Calculated properties

| crystal | space group | functional | net spin moment [μ_B/atom] |
|---|---|---|---|
| HfYSbO6 | #2 | DFT-r2SCAN | 0.00 |
| ZrYF7 | #74 | DFT-PBE | 0.00 |